Computed values

Task: estimate the optB86b-vdW result for GeSc₂S₂Te₂ [R3m].
Answer: density of states within about 0.2 eV of the Fermi energy 0.935 states/eV per atom